DFT results

- clean Si(100)-p(2×2) with buckled dimers, SiH4 adsorbed, 1.18 nm² cell, gas at 10 Pa: transition-state theory on r²SCAN+rVV10 log10 θ_eq of the intact molecule at 250 °C, neglecting reactions -6.9
- underdense amorphous InGaZnO4 of density 4.75 g/cm³, O atom (bonded to 1 In and 2 Zn; 3.99 Å from the defect) at interstitial H (charge -1; as H on metal; nearest metals Ga at 1.6 Å, Ga at 3.3 Å, Zn at 3.5 Å, Zn at 3.5 Å and Ga at 3.6 Å): LAK on r²SCAN geometries (remark: such values missed their lab check; a learned potential made the glass; usually not the lowest form at this charge; includes a lasting rearrangement of the glass) NQCC C_Q for ¹⁷O 4.32 MHz
- gas-phase reaction Sc(NHMe)3 → Sc(NHMe)2 + NHMe: a collision-limit estimate on ωB97M-V//PBE0-D3(BJ) (remark: not checked against measurements) log10 of the upper limit to the high-pressure-limit rate constant (s⁻¹) at 200 °C -24.2, log10 of the upper limit to the high-pressure-limit rate constant (s⁻¹) at 300 °C -16.7, log10 of the upper limit to the high-pressure-limit rate constant (s⁻¹) at 400 °C -11.4
- a-SiO2, surface OH number density = 4.1 per nm², etch step (*O)SiF3 + HF(g) → *OH + SiF4(g) (HF breaking the last Si-O back bond; once the site has reacted with 2 HF), at a site where one Si atom starts bonded to F at 1.57, F at 1.57, F at 1.57, O at 1.59 Å, 1.45 nm² cell: transition-state theory on ωB97M-V//r²SCAN+rVV10 with a CCSD(T) cluster correction (remark: r2SCAN+rVV10 missed its lab check on barriers; one patch of a glass that a learned potential made; one site of one small amorphous model; the surface is metastable, as it has a lower form) common logarithm of the reaction frequency per free site in s⁻¹ at 250 °C, gas supplied at 1 Torr -5.8, common logarithm of the reaction frequency per free site in s⁻¹ at 600 °C, gas supplied at 1 Torr -2.6, log10 of the surface reaction rate constant in s⁻¹ at 25 °C, from the adsorbed state -12.7, log10 of the surface reaction rate constant in s⁻¹ at 250 °C, from the adsorbed state -2.0, log10 of the surface reaction rate constant in s⁻¹ at 600 °C, from the adsorbed state 3.8
- aqueous conversion of [Co(OH)3(H2O)3] (octahedral, singlet) to [Co(OH)3(H2O)] (tetrahedral, quintet), balanced by liquid water: PBE0-D3(BJ)/SMD//B3LYP-D4 with no outer waters (remark: not checked against measurements) standard ΔG at 25 °C -51.7 kJ mol⁻¹
- bare Cu2O(111), ordered monolayer of the carboxylic acid C13H26O2 (R-COOH → RCOO* + H*, R = dodecyl, H* on a surface anion), 3.23 molecules per nm², 1 per cell: rev-vdW-DF2 (remark: this kind of calculation missed its lab check; such tilts were far too large; a non-stoichiometric surface may be more stable; protons moved, so the layer isn't quite the equation's product; includes a rearrangement of the surface) chain tilt with respect to the substrate normal 52 °
- gaseous CH3C(CH2)NCCH2, 10 Pa in 100 Pa of N2: unimolecular rate theory on ωB97M(2)//PBE0-D3(BJ) (remark: the same calculation in ωB97M-V missed its lab check on main-group rates; faster routes may be missing) upper-limit log10 k_tot (k_tot in s⁻¹), single-step unimolecular dissociation, all channels, 100 °C -19.3, upper-limit log10 k_tot (k_tot in s⁻¹), single-step unimolecular dissociation, all channels, 200 °C -11.0, upper-limit log10 k_tot (k_tot in s⁻¹), single-step unimolecular dissociation, all channels, 300 °C -5.7, upper-limit log10 k_tot (k_tot in s⁻¹), single-step unimolecular dissociation, all channels, 400 °C -2.0, lower bound on the temperature at which the total one-step unimolecular decomposition rate reaches 0.01 s⁻¹ 400 °C
- rutile SnO2 (P42/mnm), N on O's site, charge +2, spin 1/2, about C1 symmetry, nucleus: O with 3 Sn at 2.07 to 2.09 Å, 2.55 Å from the atom with the most spin: PBEsol on HSE06 geometries (remark: this charge is never the stable one) a_iso(¹⁷O) -3.07 MHz, oxygen-17 anisotropic hyperfine constant b, defined by A∥ = a + 2b -12.6 MHz, oxygen-17 quadrupole coupling constant (QCC) 6.23 MHz, net spin within the atom's Voronoi cell 0.074 electrons
- the gas-phase reaction PhEt → cyclo[C(CHCH3)CHCHCHCHCH] + H, PhEt: ethylbenzene: r²SCAN-D4//PBE0-D3(BJ) (remark: not checked against measurements) molar reaction enthalpy at 298 K 338.8 kJ mol⁻¹
- polar orthorhombic (Pca21) Hf0.5Zr0.5O2 with La on 6.25% of the cation sites and compensating vacancies on 1.56% of the O sites, (111) film at -3% biaxial strain, one quasi-random Hf15Zr15La2O63 cell, uniform polarization reversal with oxygen crossing the cation planes, through Pbcm: DFT (r2SCAN) (remark: not checked against measurements) barrier height for polarization switching 124.6 meV per formula unit, total energy change on polarization reversal with the dopant configuration frozen 17.3 meV per formula unit, spontaneous polarisation along c, taken as half the switched charge 64.2 μC/cm2
- H-terminated Si(001)-(2×1), reaction SnCl4(g) + H* → SnCl3* + HCl(g) (exchange with a surface group; the two bonds swap partners) at a surface Ge atom next to Ge, 2.36 nm² cell: transition-state theory on HSE06-D3(BJ)//r²SCAN+rVV10 (remark: not checked against measurements; other bonds change too) log10 of the number of barrier crossings per second per free site from the gas at 1 Torr, 400 °C -2.3, log10 of the number of barrier crossings per second per free site from the gas at 1 Torr, 600 °C -1.2, log10 of the number of barrier crossings per second per free site from the gas at 1 Torr, 800 °C -0.5, log10 of the number of barrier crossings per second per free site from the gas at 1 Torr, 1000 °C 0.0, log10 of the surface reaction rate constant in s⁻¹, starting from the adsorbed state, at 400 °C 5.2, log10 of the surface reaction rate constant in s⁻¹, starting from the adsorbed state, at 600 °C 7.0
- R3m InGaZnO4 with 11.1% of the In atoms replaced by Ge (1.4×10²¹ cm⁻³), crystal with Ga and Zn in separate layers, periodic array of neutral dopants, at the undoped r2SCAN lattice, no spin-orbit coupling: HSE06 on r²SCAN geometries (remark: this method missed its lab check) Burstein–Moss shift ΔE_BM (undoped host, rigid bands, same electron concentration) 1.341 eV, optical mass for the same number of electrons added to the frozen bands of the undoped host 0.455 mₑ, unscreened intraband plasma energy ħω_p of the dopant-free host with the Fermi level rigidly shifted to the same electron density 2.03 eV